Calculated properties

| crystal | system | method | remark | result |
|---|---|---|---|---|
| CH3CH2CH2(ads) → CH3CHCH2(ads) + H(ads) on Al-terminated Al3Ti(110) | - | rev-vdW-DF2 | - | TS C···H distance (bond cleavage) 1.68 Å; ν_imag of the transition state (magnitude, slab frozen) 733 cm-1; Bader charge on the adsorbate in the transition state (net) -0.82 e; ZPE(TS) − ZPE(reactant state) -0.19 eV |
| PtSi growth on Si-terminated PtSi(011) (unit cell with b < a < c) by thermal ALD with PtCl2(CO)2 dosed first and SiH2Cl2 second | doses: 10 Pa for 2 s then 100 Pa for 10 s, with 5 s purges | a mean-field microkinetic model on RPBE//rev-vdW-DF2 (worse than guessing on published processes) | this model missed its lab check; growth from the precursor alone may be false; the model has no sink for the precursor's carbon, so any that stays limits growth; some by-products' volatility is assumed; saturation is unsure, as dense layers rebuild the surface; no growth of PtSi; that may be false, as this functional puts deposition too far uphill; not yet steady | net GPC (Pt, 100 °C) 0.00 atoms/nm²; net GPC (Si, 100 °C) -0.0085 atoms/nm²; net GPC (Pt, 300 °C) 0.025 atoms/nm²; net GPC (Si, 300 °C) 0.013 atoms/nm² |
| amorphous Si3N4 film surface with NH2 and NH site densities of 4.3 and 4.3 nm⁻², respectively | reaction B2H6 → B2H6* (in which its B-H bond parts), 10 Pa gas pressure, 1.16 nm² cell | transition-state theory on r²SCAN+rVV10 | this method missed its lab check on sticking probabilities; its edge-sharing tetrahedra may be unusually reactive; one patch of a glass that a learned potential made; other bonds change too; the product can fall back, so it assumes a further step that takes 1 s; the slab has a lower form | log10(r_net / s⁻¹) per site at 150 °C, competing reactions neglected -1.8; log10(r_net / s⁻¹) per site at 250 °C, competing reactions neglected -3.8; log10(r_net / s⁻¹) per site at 350 °C, competing reactions neglected -5.1; log10(r_net / s⁻¹) per site at 450 °C, competing reactions neglected -6.0 |
| 4H-SiC (P63mc) with Sb on 6.25% of the Si sites (3.0×10²¹ cm⁻³) | periodic array of neutral dopants, site beside 4 C (quasi-cubic), at the undoped r2SCAN lattice, site symmetry 3m, no spin-orbit coupling | HSE06 on r²SCAN geometries | this method missed its lab check; another form is close in energy, and other methods may prefer it; the Fermi level is uncertain | Fermi level with the valence band maximum set to zero 3.505 eV |
| a Ge dangling bond (backed by three Si) near the interface of SiO2 on relaxed Si0.75Ge0.25(001) | 0.5 Å into the Si0.75Ge0.25 from interface 2, total charge 0, reaction: Ge• + H2 → Ge-H + H | DFT (r2SCAN) | one path at one site in one model; the same calculation in HSE06 missed its lab check | initial-state energy on the reaction path, measured from the bare neutral dangling bond and isolated H2 -0.01 eV; reaction energy from isolated reactants to isolated products 1.50 eV |
| non-crystalline SiO2 with 4.1 surface OH groups per square nanometer | reaction O-H* + Hf(NMe2)4 → O-Hf(NMe2)3* + HNMe2 (Hf(NMe2)4 = tetrakis(dimethylamido)hafnium) at a full inhibitor layer of tris(dimethylamino)(methyl)silane (bound by SiMe(NMe2)3 + H* → SiC5H15N2* + C2H7N; 1.4 per nm²), less one molecule per cell,, 10 Pa gas pressure, 1.45 nm² cell | transition-state theory on ωB97M-V//r²SCAN+rVV10 | not checked against measurements; an upper limit; one patch of a glass that a learned potential made; other bonds change too; the slab has a lower form; with estimated vibrations | log10(r_net / s⁻¹) per site at 150 °C, competing reactions neglected 4.1; log10(r_net / s⁻¹) per site at 250 °C, competing reactions neglected 4.1; log10(r_net / s⁻¹) per site at 350 °C, competing reactions neglected 4.0 |
| amorphous oxide of In and Ga in the atomic ratio 1:5 | O atom (bonded to 3 Ga; 2.98 Å from the defect) at an O vacancy (charge +2; the missing O was bonded to 3 Ga; nearest metals Ga at 1.7 Å, Ga at 2.1 Å, Ga at 2.2 Å, Ga at 2.4 Å and Ga at 3.2 Å) | LAK on r²SCAN geometries | such values missed their lab check; a learned potential made the glass | oxygen-17 quadrupolar coupling C_Q 5.58 MHz |
| the reaction Ti(CH3CH(CH3)O)2(NH3)* → Ti(CH3CH(CH3)OH)(CH3CH(CH3)O)(NH2)* on N/Ti-terminated TiN(100) | - | rev-vdW-DF2 | - | TS N···H distance (bond cleavage) 1.36 Å; forming O-H bond distance at the TS 1.19 Å; ν_imag of the transition state (magnitude, slab frozen) 982 cm-1; Bader charge on the adsorbate in the transition state (net) -0.01 e; ZPE(TS) − ZPE(reactant state) -0.10 eV |
| missing oxygen atom in a low-density amorphous InGaZnO4 network of 5.24 g/cm³ | model 5 (168 atoms/cell), Fermi level at EC, reservoir ½O2 | HISS | a learned potential made the glass; not checked against measurements; the highest saddle's energy is only estimated; corrected for the glass's own relaxation | E_f + Em (lowest formation energy, long-range migration barrier), q = +2 5.27 eV |
| H2O on fluorinated m-HfO2(001) (7.6 bridging F/nm²) | intact molecule, surface coverage 0.95 nm^-2 | HSE06-D3//r²SCAN+rVV10 | not checked against measurements; one of several forms of this termination; the surface is metastable, as it has a lower form | electronic adsorption energy ΔE_ads, exothermic negative -1.24 eV |
| ZrO2:Si (Pca2₁, Si on 6.25% of cation sites) | (111) film, in-plane biaxial strain -1%, a single quasi-random Zr30Si2O64 configuration, best (lowest) unconstrained path found for reversing P in 32 f.u. | DFT (LDA) | not checked against measurements; the path passes a structure below both polar states | ferroelectric switching barrier 0.9 meV per formula unit |
| gaseous Rh(acac)3 | name: tris(acetylacetonato)rhodium | binary-encounter-Bethe (BEB) theory on Hartree-Fock orbitals with an ωB97M-V threshold | not checked against measurements; Hartree-Fock's electronic state may differ from DFT's | total ionisation cross section σ_ion for 50 eV electrons 42.1 Å²; total ionisation cross section σ_ion for 70 eV electrons 45.9 Å²; total ionisation cross section σ_ion for 100 eV electrons 45.9 Å²; total ionisation cross section σ_ion for 200 eV electrons 37.9 Å²; total ionisation cross section σ_ion for 500 eV electrons 23.0 Å²; total ionisation cross section σ_ion for 1000 eV electrons 14.1 Å² |